Calculated properties

crystal & system & theory & remark & shortest Si-Si bond distance [Å] & maximum Si–Si bond length [Å] & bond length between surface Si and adsorbate Ni [Å] \\
\hline
Si(100)-(2×1) with two H atoms per dimer, one at each end & surface Si atom (bonded to 4 Si, and to Ni of the adsorbate; 1.1 Å below the adsorbate-free surface's top heavy atom) beside the adsorbed product of the step Si-H* + Ni(acac)2 → Si-Ni(acac)* + Hacac, coverage 0.85 per nm² & r²SCAN+rVV10 & the product may have lower forms & 2.37 & 2.44 & 2.37 \\